First-principles data

## single quintuple layer of Al2SeTe2 in the α-In2Se3 type with Te-Al-Se-Al-Te atomic sheets from the bottom, in a form with sixfold metals and the middle anion centred (AbCaB), on its own relaxed lattice
DFT-PBEsol results
remark: not checked against measurements; the gap closes away from the polar form, so it's sensitive to the k-mesh
total energy minus that of the polar structure: 290.19 meV per 5-atom cell

## an α-In2Se3-type monolayer of AlInSe2Te (Se-Al-Te-In-Se from the bottom), the polar form is the one with its fourfold metal below, in a form with sixfold metals and the middle anion centred (AbCaB), on its own relaxed lattice
DFT (LDA) results
remark: not checked against measurements; rough, as the gap is nearly or fully closed; the gap closes away from the polar form, so it's sensitive to the k-mesh; the polar form is unstable
total energy minus that of the polar structure: -184.07 meV per 5-atom cell

## Ga2SeTe2 quintuple layer of α-In2Se3 type (Te-Ga-Te-Ga-Se from the top), top-tetrahedral reversed form strained to the lattice of the bottom-tetrahedral polar form
DFT-PBEsol results
remark: not checked against measurements; the gap closes away from the polar form, so it's sensitive to the k-mesh
total energy minus that of the polar structure: 53.90 meV per 5-atom cell